Calculated properties

LiBiMgO4 (Imma) / DFT-HSE06 / computed minimum direct band gap: 2.64 eV / computed E_g^SOC: 2.66 eV / computed minimum direct band gap with spin-orbit coupling: 2.66 eV
CrTi₃S₆ (R-3, no. 148) / DFT-r2SCAN / bulk modulus divided by modulus of rigidity: 1.18 / longitudinal speed of sound: 6.15 km/s / transverse sound velocity: 3.87 km/s / average sound speed v_avg: 4.26 km/s / Debye temperature (Θ_D): 487 K / minimum lattice contribution to the thermal conductivity: 1.1 W/(m·K)
Pt2GeSi2 (P21/m) / DFT-r2SCAN / occupation n_3p per Si atom: 2.6 / centroid of the occupied Si 3p PDOS (E_F = 0): -4.01 eV
Li₂TlF₅ (Cmcm, no. 63) / r2SCAN with spin–orbit coupling / spin splitting ΔE_VB: 0.00 meV / linear spin-splitting coefficient for holes: 0.00 eV Å / spin-splitting energy ΔE (CB): 0.00 meV / spin-splitting strength α in the conduction band: 0.00 eV Å
Cs2SnSe3 (C2/m) / r2SCAN+rVV10 / m_e* (DOS): 1.0 m_0 / 300 K effective density of conduction-band states N_C: 2.6e+19 cm⁻³ / energy offset of the second conduction band from the first: 0.06 eV / hole effective mass: 1.9 m_0 / m*_DOS,h: 2.4 m_0 / valence band effective density of states N_v at 300 K: 9.6e+19 cm⁻³
TmInSnCl₆ (P312, no. 149) / r2SCAN+rVV10 / average volume per atom: 31 A^3/atom
Cs₂OsI₂Cl₄ (I4/mmm, no. 139) / r2SCAN+rVV10 / Os–Cl nearest-neighbor distance: 2.34 Å / Os–I nearest-neighbor distance: 2.71 Å / Cs–Cl nearest-neighbor distance: 3.70 Å
MoFeRuZn (F-43m, no. 216) / DFT-r2SCAN / imaginary part of the dielectric constant due to interband transitions at 3 eV: 24 / imaginary part of the dielectric constant due to interband transitions at 5 eV: 9.5
Ba₅Sr₂Ag (Pbam, no. 55) / DFT-r2SCAN / net magnetization: 0.0 Bohr magnetons per atom
KNa₂PuBr₆ (R3, no. 146) / DFT-HSE06 / computed minimum direct band gap: 3.56 eV
KCoVSe₃ (P2₁/m, no. 11) / DFT-r2SCAN / E(VB) − E(VB−1) in the spin channel of the valence-band maximum: 0.10 eV
Ni₂InGa₂ (P-3m1, no. 164) / DFT-r2SCAN / occupation n_4s per Ga atom: 1.1 / centroid of the occupied Ga 4s PDOS (E_F = 0): -6.78 eV / occupation n_4p per Ga atom: 2.2 / centroid of the occupied Ga 4p PDOS (E_F = 0): -3.78 eV